Calculated properties

Crystal  Symmetry  System  Method  Remark  Result  observed
Ga2AlNP2  Imm2  -3% biaxial strain in the (001) plane  PBEsol  -  volume 16.1 Å³/atom  -
PdGe2TeS4Se  P1, #1  -  rev-vdW-DF2  doubtful: it includes the strain energy of another functional's geometry  formation energy -0.28 eV/atom  -
stannite Cu2MnSnSe4  -  +2% biaxial strain in the (001) plane  HSE06  doubtful  calculated band gap 0.67 eV  unstrained Cu2MnSnSe4 (kesterite, I-4): band gap = 0.88 eV (direct)
MgCu2SnTe3Se  Cm, #8  -  r2SCAN  -  formation energy -0.43 eV/atom  -
ordered K0.5Li0.5CuBr2  I222, #23  -1% uniaxial strain along [010]  HSE06  without LO-TO splitting  highest zone-center phonon 299 cm-1  -
Ca2Pd3Ge  R-3m, #166  -  LDA  -  formation energy -0.84 eV/atom  -
PtAu  R-3m, #166  -  r2SCAN  -  resistivity times mean free path, ρλ (in the basal plane) 7.500 10⁻¹⁶ Ω m²; resistivity times mean free path, ρλ (along c) 11.98 10⁻¹⁶ Ω m²  -
BeMg3Se4  R3m, #160  -  PET-OMat-S (machine-learned potential)  without LO-TO splitting  highest zone-center phonon 514 cm-1  -
In4P3Bi  P-43m, #215  on the lattice of In4As3Bi  WC  -  calculated band gap 0.00 eV  -
TaSi4C5  P3m1, #156  -  MACE-MPA-0 (machine-learned potential)  -  lowest optical phonon at the zone centre (negative if imaginary) 78.57 cm⁻¹  -
BaCaMgTe3  Cmcm, #63  +3% biaxial strain in the (100) plane, other dimensions held  HSE06  -  calculated smallest direct gap 2.473 eV  -
Li2CdSnS4  I-42m, #121  -  PBEsol  -  hole mass (harmonic mean over directions) 0.567 m_e; shear modulus (Hill average) 15.92 GPa; Young's modulus (Hill average) 42.23 GPa; elastic constant C11 58.10 GPa; elastic constant C12 41.44 GPa  -
ZrAu  P4/nmm, #129  -  r2SCAN  -  density 12.01 g/cm³; mean distance to the nearest neighbour 2.871 Å; lattice constant a 3.540 Å; lattice constant c 6.363 Å; mean distance from the Zr site to its 12 nearest neighbours 3.131 Å  -
MgYInSiO6  R3, #146  -  LDA  -  longitudinal speed of sound in a polycrystal 7.255 km/s; transverse speed of sound in a polycrystal 4.071 km/s; elastic Debye temperature 627.9 K  -
TiTaWGa  F-43m  -  HSE06  -  lowest optical phonon at the zone centre (negative if imaginary) 155.6 cm⁻¹  -
Zr5V  C2/m  -  MACE-MPA-0 (machine-learned potential)  without LO-TO splitting  highest zone-center phonon 125 cm-1  -
RbLi2Bi  R3m, #160  -  PBEsol  doubtful  lattice constant c 19.34 Å  -
ordered Ga2.5Al0.5NP2  P3m1, #156  +1.6% biaxial strain in the (11-20) plane  PBEsol  -  lowest optical phonon at the zone centre (negative if imaginary) 49.93 cm⁻¹  -
β-PtO2  -  -  HSE06  without LO-TO splitting  highest zone-center phonon 779 cm-1  PtO2 (α, P-3m1): highest zone-centre phonon = 560 cm⁻¹ (Eg, highest of Raman-active modes only, Raman scattering)
Cd3STe2  P3m1, #156  -  r2SCAN  -  volume 31.8 Å³/atom  -
CoSnCl4F2  P-1  -  r2SCAN  -  bulk modulus 31 GPa  -
RbCeS2  R-3m  -  r2SCAN  -  lowest optical phonon at the zone centre (negative if imaginary) 69.79 cm⁻¹  -
In4NAs3  Amm2, #38  -2.25% biaxial strain in the (001) plane, other dimensions held  v2-sregTM  -  density of states within about 0.2 eV of the Fermi level 0.139 states/eV per atom  -
In3P2As  C222, #21  -  PBEsol  doubtful: the gap is so narrow that the bands may be inverted  electron effective mass 0.02 m_e  -
BaMgTeSe  Pm, #6  -  HSE06  -  calculated band gap 2.40 eV  -
Cu3Nb2O8  P-1, #2  -  BEEF-vdW  not the ground state; doubtful: it includes the strain energy of another functional's geometry  formation energy -1.67 eV/atom  -
ordered Sc0.75Al0.25N  Pm-3m, #221  at 10 GPa  PBEsol  -  volume 10.1 Å³/atom  -
HfZrMoRh  F-43m, #216  -  r2SCAN+rVV10  -  formation energy -0.50 eV/atom  -
Hf2TiV3In2C2  Fmmm  -  vdW-DF2  doubtful: the cell and its end members may not have kept one structure  energy of mixing from HfTi2InC and HfV2InC in the P4/mmm structure -4.192 meV/atom  -
full-Heusler Co2MnGa  -  -0.8% uniaxial strain along [110]  r2SCAN  -  density of states within about 0.2 eV of the Fermi level 0.659 states/eV per atom; mean Fermi velocity 2.281 10⁵ m/s; spin polarisation near the Fermi level 17.82 %; largest spin moment on one atom 2.993 μB; energy relative to the unstrained cell 0.587 meV/atom; uniaxial stress, positive in tension -2.189 GPa  unstrained Co2MnGa (L21, Fm-3m): ordered moment = 3 μB (for Mn)
CdSbSe3  R-3, #148  -  r2SCAN+D3(BJ)  -  calculated band gap 0.83 eV  -
HfMgB4  P6/mmm, #191  1 + 1 superlattice  r2SCAN  -  calculated band gap 0.00 eV  -